Simulation summary

Hg₃Zn₃Se₂S₂Te₂ in Cm was studied in optB88-vdW, where its mixing energy relative to Hg₃Zn₃Se₄Te₂ and Hg₃Zn₃S₄Te₂ in the Cm structure equals -7.038 meV/atom.